DFT results

Crystal, Symmetry, System, Theory, Remark, Result
tetragonal NiIn₂Te₄, I-4, "Sb-for-Te substitution (Sb_Te), on 1 of 20 sublattice sites", DFT-r2SCAN, "doubtful: the cells may be in different spin or electronic states, so their differences needn't come from the stated change", mean dopant–nearest-neighbour distance 2.453 Å
rhombohedral Cs₃MoO₃F₃, R3, "P-for-O substitution (P_O), on 1 of 9 sublattice sites", DFT-HSE06, -, mean dopant–nearest-neighbour distance 2.355 Å; relative change in volume per atom 4.600 %
CsTlBr4, P212121, "Se substituting for Br (site 1 of 4), 6.25% Se", DFT-r2SCAN, -, mean dopant–nearest-neighbour distance 2.564 Å; relative change in volume per atom 1.332 %
trigonal InSiTe₃, P-31m, "W-for-Te substitution (W_Te), on 1 of 18 sublattice sites", r²SCAN+rVV10, -, mean dopant–nearest-neighbour distance 2.625 Å; relative change in volume per atom -5.591 %
SrGaSiH, P3m1, "Sn substituting for Ga, 1 in 9", DFT-r2SCAN, doubtful, mean dopant–nearest-neighbour distance 1.958 Å
GaB3N3P, P3m1, "S substituting for N (next to 1 B), 16.7% S", DFT-r2SCAN, -, mean dopant–nearest-neighbour distance 1.808 Å; relative change in volume per atom 11.15 %
ScTl2InBr6, R3, "S substituting for Br (site 2 of 2), 1 in 18", DFT-HSE06, doubtful: a label or description may not fit the structure that was computed, mean dopant–nearest-neighbour distance 2.484 Å
NaZnSeH, R-3m, "Au substituting for Zn, 1 in 8", DFT-r2SCAN, doubtful, mean dopant–nearest-neighbour distance 1.601 Å
rhombohedral AlB₆N₄P₃, R3m, "Ge-for-B substitution (Ge_B) (site 2 of 6), doped with 16.7% germanium", DFT-r2SCAN, -, mean dopant–nearest-neighbour distance 2.007 Å; relative change in volume per atom 11.82 %
cubic Cs₂RbGaF₆, Fm-3m, "Se-for-F substitution (Se_F), on 1 of 18 sublattice sites", DFT-r2SCAN, -, mean dopant–nearest-neighbour distance 2.539 Å; relative change in volume per atom 7.954 %
Cs3TeO4F, P-43m, "As substituting for O, 1 in 16", DFT-r2SCAN, -, mean dopant–nearest-neighbour distance 2.122 Å; relative change in volume per atom 1.607 %
Ba4Ti3O10, Fmm2, "P substituting for O (site 2 of 4), 1 in 20", DFT-r2SCAN, -, mean dopant–nearest-neighbour distance 3.224 Å; relative change in volume per atom 13.96 %